DFT results

zinc(II) sulfide (ZnS) (F-43m), Ag interstitial at the Zn-core 30° Shockley partial dislocation, Burgers vector 1/6⟨112⟩, line along ⟨110⟩, glide plane (111), core structure: glide set, unreconstructed, one defect per 15.2 Å of line by HSE06 on r2SCAN geometries (remark: not checked against measurements; includes the potential of a charged line, which depends on the cell) -> charge transition level ε(+1/-1) at the dislocation core, relative to the bulk VBM 1.82 eV